HSE06 predicts that tetragonal intermetallic Hf2Co (space group I4/mcm, no. 140) has a volume of 17.9 A^3/atom.
AM05 gives tetragonal barium ruthenium phosphide BaRu2P2 (space group I4/mmm, no. 139) a near-Fermi-level density of states (DOS, window half-width ≈ 0.2 eV) of 0.324 states/eV per atom.